{"formula": "monoclinic PbCd3SeS3", "sg": "Cm", "xc": "LAK", "remark": "doubtful: it includes the strain energy of another functional's geometry", "E_mix (ref. PbCd3Se4 and PbCd3S4, both I-42m) [meV per atom]": 0.419}